rev-vdW-DF2 predicts that an ordered monolayer of the silanetriol C10H7F17O3Si (O-H* + R-Si(OH)3 → O-Si(OH)2R* + H2O, R = 1H,1H,2H,2H-perfluorodecyl) on hydroxylated monoclinic HfO2(001), with 7.6 bridging OH per nm² (2.53 molecules per nm², 2 per cell) (remark: this kind of calculation missed its lab check; such changes were mostly too negative; the silanes aren't cross-linked) has a coating-induced work function change Δφ from the vacuum level shift under flat-band conditions of 0.41 eV. r2SCAN+rVV10 predicts that the reaction O-SiH2I* + H2O2 → O-SiHI(OH)* + H2O (oxidant's insertion; following O-H* + SiH2I2 → O-SiH2I* + HI; the grafted Si is bonded to one O of the surface) on α-cristobalite SiO2(101) slab with 4.9 single Si–OH groups per square nanometer of surface (computational cell spanning 1.63 nm^2) (remark: not checked against measurements; a lower path may exist; other bonds change too) has a reaction barrier with respect to the adsorbed initial state of 0.54 eV, an E(TS) − E(separated reactants) of -0.18 eV, a reverse activation energy relative to the adsorbed products of 5.53 eV and an overall energy barrier including desorption (largest rise from any state to a subsequent one) of 1.41 eV. r2SCAN with half a core hole predicts that an O atom (neighbours Zn at 1.94 Å (which has 4 O), In at 2.06 Å (5 O), In at 2.10 Å (6 O)) in a-InZnO (In:Zn = 1:2) (sample 2, generated by quenching, no defect introduced, smeared by 1 eV, energy axis anchored to the peak position measured for ZnO) (remark: not checked against measurements; a learned potential made the glass) has a σ_peak (O K-edge absorption, 1st of 2 peaks) of 0.88 Mb and a σ_peak (O K-edge, 2nd of 2 peaks) of 1.01 Mb. PBEsol on r2SCAN+rVV10 geometries predicts that a zero-bias junction of w-Zn0.67Mg0.33O(0001) with Rh-terminated RhAl(001) on both sides (8-cation-plane alloy film, zigzag-chain minority-cation order, CsCl-type RhAl strained to match, abrupt contacts, single-domain state) (remark: the same calculation in HSE06 missed its lab check; the electrode is strained by up to 5.8%; a band edge may be pinned at the Fermi level) has a Φn (P pointing away from the interface) of -0.02 eV, an n-type Schottky barrier with polarisation pointing towards the interface of 0.26 eV, a hole Schottky barrier height with polarization pointing away from the interface of 1.64 eV and a hole barrier height for polarization directed toward the interface of 1.36 eV. LAK on r2SCAN geometries gives a Zn atom (bonded to 3 O and 1 H; to 4 O without the defect; 1.72 Å from the defect) at interstitial H (charge -1; as H on metal; nearest metals Ga at 1.7 Å, Zn at 1.7 Å, Zn at 2.7 Å, Ga at 3.3 Å and Ga at 3.3 Å) in non-crystalline InGaZnO4 (remark: such values missed their lab check; a learned potential made the glass; usually not the lowest form at this charge; includes a lasting rearrangement of the glass; the sign means little, as η is near 1) a ⁶⁷Zn NQCC (C_Q) of 17.4 MHz. r2SCAN+rVV10 predicts that the reaction Ti(NMe2)2* + F* + HNMe2(g) → Ti(NMe2)3* + HF(g) at a top Ti atom (originally bonded to 4 O and 2 F) on fluorinated anatase TiO2(101), with 10.3 F per nm² (in-plane supercell area: 1.16 nm2) (remark: not checked against measurements; a state may be metastable) has a ΔE_rxn for the ligand-uptake step of 1.94 eV. PBEsol on HSE06 geometries gives Cl incorporated on the O sublattice complexed with Ga incorporated on the Zr sublattice in monoclinic ZrO2 [No. 14] (charge -1, spin 1/2, on the O site with 3 Zr at a mean 2.09 Å, about C1 symmetry, nucleus: Zr with 7 O at 2.03 to 2.32 Å, 3.97 Å from the atom with the most spin) (remark: hardly checked against measurements for such a metal; this charge is never the stable one; much of the isotropic part may be the PAW potential's error; the isotropic part is numerically unsure by about 3 MHz; the orbital term is left out, and may be large; the isotropic part lacks core polarization) a ⁹¹Zr Fermi contact term A_iso of 6.00 MHz. RPBE//rev-vdW-DF2 gives the reaction Rh(C2H4)2(Cp)* → Rh(C2H4)(Cp)* + C2H4* on Rh(100) (remark: this method puts whole depositions too far uphill; an adsorbate's ring lies on the surface, and has nearly left its metal; a bond is so stretched that an adsorbate may be little more than its pieces; a pose with a barely broken bond is lower) a reaction energy relative to isolated adsorbed species, without coadsorbate interactions of -0.92 eV. r2SCAN ΔSCF on HSE06 geometries predicts that a Si atom (bonded to 1 H at 1.47 Å, 2 O at 1.61 to 1.62 Å and 1 N at 1.72 Å; 1.9 Å from the defect's centre; 4.6 Å into the amorphous Si4O5N2 from the other interface) at an O vacancy (charge +1; spin moment 1 μB; 4.7 Å into the amorphous Si4O5N2 from the interface) in a stack of Si4O5N2/Si(001) interface (remark: atoms' shifts narrowly missed their lab check; one small model of the interface; the mean of any spin-split line; atoms move off their sites; a bond of the stack has broken; the frozen core made Si's shifts 12% too large in test molecules; includes this model's interface dipole) has a Si 2p binding energy shift with respect to the average in the interior of defect-free silicon of 3.44 eV. r2SCAN predicts that a Ga atom (bonded to 4 O; 3.63 Å from the defect) at an O vacancy (charge 0; the missing O was bonded to 2 In and 1 Zn; nearest metals In at 1.7 Å, In at 2.2 Å, Zn at 2.4 Å, In at 3.0 Å and In at 3.1 Å) in a-InGaZnO (In:Ga:Zn = 2:1:3) (remark: such values missed their lab check; a learned potential made the glass; the sign means little, as η is near 1) has a ⁷¹Ga NMR quadrupolar coupling parameter C_Q of -15.3 MHz and a ηQ of 0.90. r2SCAN predicts that SrTiO3 in the cubic Pm-3m structure with 6.25% of the Sr atoms replaced by Ce (1.0×10²¹ cm⁻³) (periodic charge-neutral doping, pristine r2SCAN lattice constants, SOC not included) (remark: the same calculation in HSE06 missed its lab check; forms that distort the whole host were lower) has an optical effective mass of the undoped host in the rigid-band approximation at the same electron concentration of 0.737 mₑ and an unscreened plasma energy Ep for an equal density of conduction electrons in the frozen band structure of the undoped crystal of 1.40 eV. r2SCAN-D4//ωB97X-D3(BJ) gives the gas-phase ligand exchange VCl4 + Al(C2H5)3 → V(C2H5)Cl3 + Al(C2H5)2Cl (remark: not checked against measurements) an enthalpy of reaction at 298 K of -60.1 kJ/mol. r2SCAN+rVV10 on rescaled r2SCAN geometries gives the V_Ta–C complex in hexagonal tantalum boride (TaB2) [No. 191] (remark: not checked against measurements; the real crystal is probably full of vacancies, unlike this ideal one) a log10 of the vacancy-to-host-atom ratio at which half of the carbon is trapped at 100 °C of -15.4, a log10 of the vacancy-to-host-atom ratio at which half of the carbon is trapped at 400 °C of -9.1 and a log10 of the vacancy-to-host-atom ratio at which half of the carbon is trapped at 800 °C of -6.1. ωB97M-V/C-PCM//B3LYP-D4 predicts that the scission of the Si–Si bond in the Si native oxide model cluster SiH(OSiH3)2-SiH3 by aqueous OH⁻ (3 added explicit waters, c(etchant) = 1 mol/L, along the associative path) (remark: this method missed its lab check; the change with temperature is unreliable) has a per-bond log10 TST rate (rate in s⁻¹) for 1 M etchant at T = 80 °C of 6.2. RPBE//rev-vdW-DF2 gives the process Hf(NH2)Br2(a) → Hf(HBr)(NH)Br(a) at the Hf/N-terminated HfN(100) surface (remark: this method puts whole depositions too far uphill) a reaction energy relative to isolated adsorbed species, without coadsorbate interactions of 1.98 eV. LAK on r2SCAN+rVV10 geometries predicts that 2H-MoTe2 (P63/mmc) substitutionally doped with phosphorus to 2.6×10²⁰ cm⁻³ (1% of the tellurium sites) (layered bulk, periodic dopants (q = 0), undoped r2SCAN+rVV10 cell, w/o SOC) (remark: not checked against measurements) has a ratio of doped to undoped valence-band velocity, folding-corrected, at the level for one hole per dopant of 0.87, a Bloch character retained by the unfolded valence band at the energy to which one hole per dopant would empty it of 67 %, a valence-band weight on P at the depth one hole per dopant would empty the band to of 3.5 % and an original-atom share of the valence band before doping at the one-hole-per-dopant level of 0.3 %. r2SCAN+rVV10 predicts that the reaction GeCl4(g) + H* → GeCl3* + HCl(g) (exchange with a surface group; the two bonds swap partners) at a surface Ge atom on H-covered Ge(001)-2×1 (2.56 nm² cell) has a Ge–Ge distance for the bond formed in the reaction, in the product of 2.44 Å. HSE06 predicts that La incorporated on the B sublattice in zinc-blende BP [No. 216] (spin-1/2 defect with net charge +1, La in an off-center position) (remark: rough, as its electronic state depends on the k-points) has an on-site force constant of La along the softest direction of 7.9 eV/Å², a middle eigenvalue of the on-site force-constant matrix of La of 18.1 eV/Å² and a La self-force constant along the stiffest principal axis of 24.0 eV/Å². r2SCAN+rVV10 predicts that the band of the wag of NH2 bonded to Si (mixed with the bend of NH bonded to two Si; one mode per cell) at the reacting site after the step Ru(chd)(CO)3 → Ru(chd)(CO)2* + CO (chd = 1,3-cyclohexadiene) on β-Si3N4(0001) with 6.0 NH2/nm² and 6.0 NH/nm² (slab model with a cell area of 1.5 nm²) (remark: not checked against measurements; the product may have lower forms; less sure, as it couples to atoms that were held) has an infrared intensity per cell for polarization perpendicular to the surface of 4.3 km/mol. HISS predicts that an O vacancy near the interfaces of HfO2 over SiO2 on Si(110) (0.5 Å into the amorphous SiO2 from interface 1, the upper (110) face of Si against SiO2, total charge 0, reaction: Si-Si + HF → Si-F + H-Si) (remark: one path at one site in one model; not checked against measurements) has an energy of the initial state with respect to the neutral site plus free HF of 1.34 eV, an ETS − E(site⁰) − E(HF, gas) of 1.68 eV and a ΔEFS vs. neutral site + HF(g) of -1.11 eV. HSE06 gives Sc incorporated on the Al sublattice complexed with a N vacancy in wurtzite AlN [No. 186] (energetically preferred configuration in each charge state) (remark: not checked against measurements) a lowest principal value of the force dipole tensor at defect charge q = 0 (positive when it dilates the crystal) of 0.8 eV, a middle principal value of the elastic dipole tensor Pij at q = 0 (positive = expands the crystal) of 6.6 eV and a maximum eigenvalue of the elastic dipole tensor Pij for q = 0 (positive = expansive) of 11.9 eV. r2SCAN predicts that interstitial Rh in amorphous GeSe (net charge 0, mean of per-cell minimum-energy sites) (remark: a learned potential made the glass) has a Bader partial charge of rhodium of -0.17 e and a total magnetic moment of 1 μB. RPBE//r2SCAN+rVV10 gives the reaction Ga* + 3 F* + 3 Zn(C2H5)2(g) → Ga vacancy + Ga(C2H5)3(g) + 3 ZnF(C2H5)(g) at a top Ga atom (originally bonded to 5 F) on GaF3 in the amorphous phase (in-plane supercell area: 1.39 nm2) (remark: r2SCAN+rVV10 missed its lab check on which materials etch; one site of one small amorphous model) an overall ΔE per removed atom of 1.00 eV. RPBE gives a regular aluminum–oxygen bond near the interface of Al2O3 on silicon(001) (1.8 Å into the amorphous Al2O3 from interface 1, the upper (001) face of Si against Al2O3, total charge 0, reaction: Al-O + H2O → Al-OH + H-O) (remark: one path at one site in one model; an end point may not be fully relaxed; not checked against measurements) a ΔEFS vs. neutral site + H2O(g) of 0.41 eV. HSE06 ΔSCF gives a C atom (bonded to 1 C at 1.52 Å and 3 Si at 1.95 Å; 1.5 Å from the defect's centre; 1.3 Å into the 4H-SiC from the interface at the Si face (0001) of 4H-SiC) at a regular C-C bond with added NH (charge +1; spin moment 1 μB; 0.1 Å into the 4H-SiC from the interface at the Si face (0001) of 4H-SiC) in a stack of SiO2 on the polar planes of SiC (4H polytype, model 4) (remark: atoms' shifts narrowly missed their lab check; one small model of the interface; the mean of any spin-split line; a bond of the stack has broken; the named bond stays whole, and another breaks) a C 1s CLS vs. the same atom with the defect absent of 1.00 eV. r2SCAN+rVV10 gives the etch step (*Si)SiF3 + F2(g) → *SiF + SiF4(g) (F2 breaking the last Si-Si back bond; once the site has reacted with 2 HF) on Si(110) surface with each topmost Si atom bonded to one H atom (lateral cell size: 1.25 nm²) (remark: may include the relief of strain in an etched pit) a d(Si–F) of the new bond in the product of 1.63 Å. PBEsol gives the 8-formula-unit SrTiO3 perovskite supercell with 4 Ba substituted for Sr (one quasi-random cell, (110) film clamped to the lattice of SrRuO3, space group Cc, pseudocubic axes a ≤ b) (remark: the same calculation in r2SCAN+rVV10 missed its lab check; functionals give different space groups; for one orientation of the dopants; the cell is polar, so this may be a frozen ferroelectric's response; r2SCAN+rVV10 missed a lab check of how strain shifts anatase's soft mode; omits the quantum motion that keeps real SrTiO3 non-polar) a polar soft-mode frequency ωSM along a of 149 cm⁻¹, a soft phonon frequency for polarization along b of 149 cm⁻¹, a soft-mode frequency along the c axis of 66 cm⁻¹, a soft-mode dielectric strength normalised to the sum over all polar phonons (E ∥ a) of 0.11, a Δε_soft/ε_ion along b of 0.11 and a soft-mode fraction of the ionic dielectric tensor component ε_ion,cc of 0.93. HSE06 predicts that Al on Ge's site next to Ga on Ge's site in rutile GeO2 [P42/mnm] (charge -1, spin 1/2, about Cs symmetry, nucleus: O with 1 Ge at 1.95 Å, 1 Al at 1.98 Å and 1 Ga at 2.05 Å, with the most spin) has a spin-up minus spin-down p occupation in the atom's PAW sphere of 0.670 electrons. harmonic transition-state theory on r2SCAN+rVV10//rev-vdW-DF2 gives the dissociation of adsorbed MoCl5 into adsorbed MoCl4 and Cl on Al-precovered Mo(321) (5.4 Al atoms per nm²) (periodic surface cell of 1.11 square nanometres) (remark: the same calculation in rev-vdW-DF2 missed its lab check on clean surfaces' barriers; may be too fast, as any rise to the separated fragments isn't counted) a log10 of the fraction of gas-phase collisions with the surface that lead to reaction at 300 °C of 0.0. ωB97X-D3(BJ) predicts that gaseous SbMe2(OSiMe3)⁻ (doublet, anion of: dimethyl(trimethylsiloxo)antimony) (remark: the ion is at best metastable) has a Hirshfeld charge on Sb of 0.05 e, a Hirshfeld fragment charge per coordinated methyl group of -0.19 e, a Hirshfeld charge of the trimethylsilanolate ligand of -0.68 e, a Hirshfeld spin on Sb of 0.73, a Hirshfeld fragment spin population per methyl ligand of 0.05 and a Hirshfeld spin density on the trimethylsiloxo ligand of 0.17. r2SCAN gives O diffusion along the (11-23)[1-100] symmetric tilt grain boundary in hcp Ru (remark: this method missed its lab check) a ΔE_seg (reference: most stable solute site in bulk Ru, negative = segregation favored) of -1.72 eV. HSE06 gives an O vacancy with added H and F near the interface of SiO2 on Si0.75Ge0.25(001) strained to Si (at a depth of 0.3 Å in the Si0.75Ge0.25 from interface 1) (remark: one site in one model) a net spin magnetic moment in charge state 0 of 0.00 μB.